Compound & Symmetry & Case & Functional & Remark & Substitution energy [eV] \\
\hline
powellite (calcium molybdate) & - & Ti substituting for Ca, 1 in 4 & r2SCAN & - & 2.90 \\
As1 Bi2 Zr6 & #157 & Y substituting for Zr (11-fold site), 1 in 18 & r²SCAN+SOC & doubtful: it includes the strain energy of another functional's geometry & -0.52 \\
Bi1 I6 In1 Na2 & #146 & As substituting for Bi, 1 in 4 & SCAN+rVV10 & doubtful: it includes the strain energy of another functional's geometry & 1.04 \\
ordered Sc$_2$In$_{0.5}$Ga$_{0.5}$N & #187 & S substituting for N, 1 in 8 & MACE-MPA-0 (machine-learned potential) & - & 0.85 \\
Ta15W & Pm-3m & V substituting for Ta (site 1 of 4), 1 in 30 & SevenNet-l3i5 (machine-learned potential) & - & 0.41 \\
In5GaP5Sb & Pmm2 & Si substituting for P (site 3 of 5), 1 in 20 & PBEsol & - & 1.39 \\
zircon (ZrSiO$_4$) & - & Se substituting for Si, 1 in 6 & PBEsol & - & 7.86 \\
Mg1 Sn1 Yb1 & #157 & Ga substituting for Sn (next to 3 Mg and 6 Yb), 1 in 9 & mBEEF & - & 0.89 \\
LiNbO3-type ZnGeO3 & R3c & Cu substituting for Zn, 1 in 8 & r2SCAN & - & 2.48 \\
Sr2MnGe2OS6 & P-421m & Cl substituting for O, 1 in 4 & r²SCAN+rVV10 & not the ground state & 3.63 \\
In1 Mg7 & #225 & Pb substituting for In, 1 in 8 & optB88-vdW & doubtful: it includes the strain energy of another functional's geometry & 0.11 \\
ZrPtGa & P-62c & Hf substituting for Zr, 1 in 12 & SG4 & doubtful: it includes the strain energy of another functional's geometry & 0.05 \\